Simulation summary

[r²SCAN-D4//ωB97X-D3(BJ)] gaseous WClBr2, name: dibromochlorotungsten (remark: not checked against measurements; a ground state's spin is unsure): adiabatic ionization energy = 7.87 eV
[DD-RSH-CAM] monoclinic Al7InN8 [No. 8], K_In defect, an ordered alloy: emission width at 300 K (electron capture at charge 0) = 0.61 eV
[PBEsol ΔSCF on HSE06 geometries] SiO2 on the polar planes of SiC (4H polytype, model 4), C atom (bonded to 1 C at 1.53 Å and 3 Si at 1.92 to 2.03 Å; 0.8 Å from the defect's centre; 1.3 Å into the 4H-SiC from the interface at the Si face (0001) of 4H-SiC) at a regular C-C bond (charge +2; 1.2 Å into the 4H-SiC from the interface at the Si face (0001) of 4H-SiC) in a stack (remark: atoms' shifts narrowly missed their lab check; one small model of the interface; a bond of the stack has broken; a final state kept from drawing electrons into an empty level): core-level C 1s binding-energy shift (relative to the mean line inside the 4H-SiC without the defect) = 2.06 eV, initial-state part of the C 1s shift (relative to the mean line inside the 4H-SiC without the defect) = 2.14 eV, final-state (screening) part of the C 1s shift (relative to the mean line inside the 4H-SiC without the defect) = -0.08 eV
[LAK on r²SCAN geometries] amorphous Ga-Zn oxide (Ga:Zn = 1:5), O atom (neighbours Zn at 1.94 Å (which has 3 O), Zn at 2.01 Å (5 O), Zn at 2.01 Å (4 O), Zn at 2.06 Å (4 O); 2.79 Å from the defect) at an O vacancy (charge +1; the missing O was bonded to 4 Zn; nearest metals Zn at 1.8 Å, Zn at 1.9 Å, Zn at 2.4 Å, Zn at 3.0 Å and Zn at 3.1 Å) (remark: a learned potential made the glass; this form is never the stable one in HSE06): net s spin on the atom (in its PAW sphere) = 0.004 electrons, net p spin on the atom (in its PAW sphere) = 0.047 electrons